InN model cluster InCl2(H2O)-NH2 at the second transition state of its indium–nitrogen bond scission by HCl in aqueous medium, 3 further explicit waters, etchant at 1 mol/L, its parts already together, a path on which the metal first binds the new group; at this point: In-N breaks
functional: ωB97M-V/SMD//B3LYP-D4
Wiberg bond index (WBI) for the In-N bond to the departing group: 0.09
IAO charge on the central In atom: 1.20 e
IAO charge q(N) of the leaving atom: -0.84 e

an isolated pair of neutral I and Os atoms, lowest electronic state found, spin-unrestricted
functional: scalar-relativistic LDA
remark: unlike r2SCAN's
N_α − N_β at R = 1.6 Å: 1

the gas-phase dissociation WEtCl5⁻ → WCl5 + C2H5⁻
functional: ωB97M-V//ωB97X-D3(BJ)
remark: not checked against measurements; far from the other functionals
dissociation energy (T = 0 K): 5.01 eV

monoclinic HfO2, H–F defect pair (H_i–F_O), on the O site with 3 Hf neighbours at a mean 2.08 Å, net spin 1 μB at charge -1 and 0 μB at charge -2, in a metastable form at charge -2
functional: HISS
remark: one charge is never the lowest (negative U); such barriers missed their lab check, and real ones can be far lower
ΔE_b for electron capture, q = -1 (classical, from potential energy curves along the configuration coordinate): 0.19 eV